DFT results

TaOsIrSi (P6_3mc, no. 186); r²SCAN; formation energy: -0.51 eV/atom
diiron trisulfide (R-3c, no. 167); r²SCAN; calculated band gap: 0.35 eV